DFT results

Calculations on a 2D form of Nb5Se2 [I4/mmm, No. 139] (2 monolayers) with r²SCAN+D3(BJ) yield an energy of cleavage of 0.73 J/m2. With HSE06, we obtain for a neutral Ta antisite on the Nb site (Ta(Nb)) (site 4 of 5) in TaNb14Rh [P4/mmm, No. 123] (supercell of 32 atoms) a D(E) averaged from about 0.4 eV below to about 0.4 eV above EF of 0.960 states/eV per atom. Calculations on MnFe2Ni [R-3m, No. 166] with HSE06 yield a D(E) averaged from about 0.2 eV below to about 0.2 eV above EF of 0.407 states/eV per atom, a spin polarisation near the Fermi level of -49.57 % and a largest on-site spin moment of 3.370 Bohr magnetons. Calculations on Re substituting for Mo in Zr6MoAg [C2/m] (1 in 4) with r²SCAN+SOC yield a D(E) averaged from about 0.4 eV below to about 0.4 eV above EF of 1.000 states/eV per atom. Calculations on a S-for-O substitution (S(O)) (site 1 of 2) in Ba2CaRuO6 [I4/m, No. 87] (with 16.7% sulfur) with MN15-L (remark: not the ground state) yield a D(E) averaged from about 0.4 eV below to about 0.4 eV above EF of 0.443 states/eV per atom, a spin polarisation near the Fermi level of 64.64 %, a total spin moment per cell of 2 Bohr magnetons and a largest on-site spin moment of 1.530 Bohr magnetons. Calculations on BaPbCu4O4 [I-4m2] with rSCAN (remark: doubtful: it includes the strain energy of another functional's geometry) yield a formation energy of -1.13 eV per atom. With r²SCAN, we obtain for the (100) face of Ca2Rh2Zn [C2/c, No. 15] (14.1 Å thin film) a D(E) averaged from about 0.2 eV below to about 0.2 eV above EF of 0.480 states/eV per atom. Calculations on LaAuAl [Imm2, No. 44] with PBEsol yield a Debye temperature (elastic) of 222.8 K. Calculations on the (100) surface of Rb2NaZrOF5 [I4mm] (9.2 Å film) with HSE06 yield a calculated minimum direct band gap of 5.727 eV. Calculations on a S-for-O substitution (S(O)) (6-fold site) in Ca6SnO8 [Fm-3m, No. 225] (1/16 substitution) with HSE06 yield a calculated largest gap near EF of 4.395 eV and a calculated highest occupied to lowest unoccupied eigenvalue gap of 4.395 eV. With r²SCAN+rVV10, we obtain for MoNi2 [P6/mmm, No. 191] a V/N of 11.9 Å^3/atom. With HSE06, we obtain for a neutral P interstitial in In5AlP3As3 [P1] (24-atom cell, from the pure elements) (remark: doubtful: it includes the strain energy of another functional's geometry) a formation energy E_f of 2.58 eV. Calculations on a neutral Al-on-Pt antisite (4-fold site) in Ca2Pt3CuAl4 [P-4m2] (30-atom cell) with r²SCAN+SOC yield a D(E) averaged from about 0.4 eV below to about 0.4 eV above EF of 0.439 states/eV per atom. With LDA, we obtain for ZrAsS [Immm] a D(E) averaged from about 0.2 eV below to about 0.2 eV above EF of 0.195 states/eV per atom. With PET-MAD-S 1.6 (machine-learned potential), we obtain for the (110) surface of TaIrGe [F-43m] (8.4 Å film) an E_surf of 2.38 J/m2. Calculations on HfSnS3Se [Imm2] with RS-DDH yield a calculated largest gap near EF of 0.921 eV and a calculated highest occupied to lowest unoccupied eigenvalue gap of 0.921 eV.